{"formula": "(110)-oriented Zn₂Ba surface", "sg": "Imma", "case": "8.4 Å thin film", "xc": "HSE06", "density of states within about 0.2 eV of the Fermi level [states/eV per atom]": 0.637}
{"formula": "WCl₃Br", "sg": "Immm", "case": "neutral bromine self-interstitial, calculated in a cell of 30 atoms", "xc": "B3PW91", "theoretical gap between filled and empty levels [eV]": 1.162, "net spin moment of the cell [μB]": 0.993, "largest spin moment on one atom [μB]": 0.392}
{"formula": "MnCoGa2", "sg": "P4/mmm", "case": "neutral Co vacancy, 32-atom cell", "xc": "PBEsol", "density of states within about 0.4 eV of the Fermi level [states/eV per atom]": 0.562, "spin polarisation near the Fermi level [%]": -15.79, "net spin moment of the cell [μB]": 18.41, "largest spin moment on one atom [μB]": 2.451}
{"formula": "Cu₄AuHf", "sg": "F4̄3m", "case": "neutral vacancy on the gold sublattice, 24-site supercell, all Δμ = 0 relative to the elemental phases", "xc": "PET-OMat-S (machine-learned potential)", "defect formation energy [eV]": 2.76}
{"formula": "CoRh₂Ru", "sg": "R3̄m", "xc": "PBEsol", "density of states within about 0.2 eV of the Fermi level [states/eV per atom]": 1.198, "mean Fermi velocity [10⁵ m/s]": 4.346, "spin polarisation near the Fermi level [%]": -12.87, "shear modulus (Hill average) [GPa]": 168.2, "Young's modulus (Hill average) [GPa]": 421.1, "elastic constant C11 [GPa]": 552.2}
{"formula": "Sc6IrCo5", "sg": "Cmmm", "xc": "PBEsol", "lowest optical phonon at the zone centre (negative if imaginary) [cm⁻¹]": 112.1}
{"formula": "T′-La438", "xc": "PBEsol", "density of states within about 0.4 eV of the Fermi level [states/eV per atom]": 0.305, "spin polarisation near the Fermi level [%]": -15.16, "largest spin moment on one atom [μB]": 0.286}
{"formula": "orthorhombic AgCNS", "case": "tungsten substituting for silver, dopant: W, 25%", "xc": "PBEsol", "theoretical gap between filled and empty levels [eV]": 0.000}